DFT results

monoclinic ZnC$_{2}$S$_{4}$ in #14, uniaxial strain ε = -0.5% along [001] by rev-vdW-DF2 → density of states within about 0.4 eV of the Fermi level 0.273 states/eV per atom, energy relative to the unstrained cell 0.082 meV/atom, uniaxial stress, positive in tension -0.138 GPa
orthorhombic Ti$_{5}$V$_{3}$Si$_{8}$ in #65 by rSCAN → density of states within about 0.4 eV of the Fermi level 0.621 states/eV per atom
monoclinic TaNb$_{2}$N$_{3}$ in #11, uniaxial strain ε = +1% along [001] by PBEsol → density of states within about 0.4 eV of the Fermi level 0.407 states/eV per atom, energy relative to the unstrained cell 0.781 meV/atom, uniaxial stress, positive in tension 2.512 GPa
monoclinic HfVO$_{4}$ in #7, (001) in-plane biaxial strain of +1% by PBEsol → density of states within about 0.4 eV of the Fermi level 0.358 states/eV per atom, spin polarisation near the Fermi level 97.75 %, largest spin moment on one atom 0.766 μB, energy relative to the unstrained cell 2.168 meV/atom, mean in-plane stress, positive in tension 3.570 GPa
monoclinic HfZrSi$_{2}$ in #14, uniaxial strain ε = -3% along [001] by PBEsol → density of states within about 0.4 eV of the Fermi level 0.295 states/eV per atom, energy relative to the unstrained cell 11.35 meV/atom, uniaxial stress, positive in tension -7.215 GPa
rhombohedral TiZr$_{2}$Zn in #166, constrained to the TiZr$_{2}$Al lattice by PBE → density of states within about 0.4 eV of the Fermi level 1.121 states/eV per atom, largest spin moment on one atom 1.154 μB
orthorhombic Mg$_{14}$SnSb in #38, (001) in-plane biaxial strain of -2.4% by MS2 → density of states within about 0.4 eV of the Fermi level 0.422 states/eV per atom
tetragonal PdSe (palladium monoselenide) in #84 by r2SCAN → density of states within about 0.4 eV of the Fermi level 0.144 states/eV per atom
cubic CuNi$_{4}$FeS$_{8}$ in #216 by PBE → density of states within about 0.4 eV of the Fermi level 0.573 states/eV per atom
HfZr3Ti2N6 in Cm, -1% biaxial strain in the (001) plane by PBEsol → density of states within about 0.4 eV of the Fermi level 0.367 states/eV per atom, energy relative to the unstrained cell 3.829 meV/atom, mean in-plane stress, positive in tension -5.704 GPa
hexagonal Cu$_{7}$Al$_{2}$Ga$_{2}$ in #187, uniaxial strain ε = +2% along [1$\bar{1}$00] by PBE → density of states within about 0.4 eV of the Fermi level 0.227 states/eV per atom, energy relative to the unstrained cell 2.561 meV/atom, uniaxial stress, positive in tension 2.774 GPa
tetragonal RuWO$_{5}$ in #129 by r2SCAN → density of states within about 0.4 eV of the Fermi level 0.317 states/eV per atom, spin polarisation near the Fermi level -10.86 %, largest spin moment on one atom 0.045 μB